## Pb<sub>2</sub>SeS in R-3m, rhombohedral
r2SCAN+rVV10 results
formation energy: -0.67 eV per atom

## silver indium oxide Ag<sub>5</sub>In<sub>2</sub>O<sub>6</sub> in P-31m, trigonal
r²SCAN results
formation energy: -0.80 eV per atom